## a stack of monoclinic HfO2(010) between TiN(001) electrodes, interface 1
r2SCAN meta-GGA results
remark: one small model of the interface
n_N-Hf (areal density of electrode-to-oxide bonds): 6.6 per nm²
average N-Hf bond length at the electrode/oxide interface, from electrode to oxide: 2.35 Å
n_Ti-O (areal density of electrode-to-oxide bonds): 11.2 per nm²
average Ti-O bond length at the electrode/oxide interface, from electrode to oxide: 2.16 Å